1. wurtzite AlN, Zn replacing Al complexed with Hf replacing Al (ZnAl–HfAl), charge +1, spin 1/2, about Cs symmetry, nucleus: Al with 4 N at 1.89 to 1.90 Å, 2.89 Å from the atom with the most spin: HSE06 (remark: the isotropic part lacks core polarization) principal ²⁷Al hyperfine value (smallest in size) 6.59 MHz, principal ²⁷Al hyperfine value (middle in size) 6.60 MHz, principal ²⁷Al hyperfine value (largest in size) 7.82 MHz